Crystal  Symmetry  Functional  Result
SnAs₄S₇  P2₁/m, No. 11  r2SCAN+rVV10  electron density of states mass 0.49 m_e; effective density of conduction states at 300 K 8.5e+18 per cm³; distance to the next conduction band 0.10 eV; hole mass 0.33 m_e; hole density of states mass 0.34 m_e; effective density of valence states at 300 K 5e+18 per cm³
MnIn₄SnSe₈  R3m, No. 160  r2SCAN+rVV10  magnetisation 0.16 T; spin polarisation at Fermi level 59 %
CaPtZn₃  Cmcm, No. 63  r²SCAN  field gradient Vzz (Ca) 2.29 ×10²¹ V/m²; field gradient's asymmetry (Ca) 0.11; quadrupole coupling size (Ca) 2.26 MHz; highest NQR line (Ca) 0.484 MHz
Y₆MnAl₂  P6̄2m, No. 189  r²SCAN  plasma frequency 2.52 eV; rms Fermi velocity 3.48 ×10⁵ m/s; resistivity times mean free path 29.3 ×10⁻¹⁶ Ω m²; lowest plasma frequency 1.14 eV; highest plasma frequency 4.05 eV; resistivity times mean free path along best axis 12.0 ×10⁻¹⁶ Ω m²
ordered Hf₀.₅Ti₀.₅CuGe₂  P4mm, No. 99  r²SCAN  states at Fermi level with spin-orbit coupling 0.44 per eV per atom
LiSc₂MgHg₄  R3̄m, No. 166  r²SCAN  volume 20.0 Å³ per atom
C26H24CoN10O4S4  P-1  r2SCAN+rVV10  mean spins with what they induce (Co) 3 μB
Ba₂AuP  R3̄m, No. 166  r²SCAN  r2SCAN gap without the coupling 0.84 eV